4H-carborundum (P63mc), carbon-on-silicon antisite defect neighboring a gallium-on-silicon substitution, 4H polytype, charge 0, Cs symmetry, local vibrational mode: the highest of 3, mostly of atoms other than the defect's C, in a phonon gap by r2SCAN (remark: its lab check passed, but had no case like this) -> harmonic isotope shift ν(¹³C) − ν(¹²C) for substitution of the defect C atom -1.9 cm⁻¹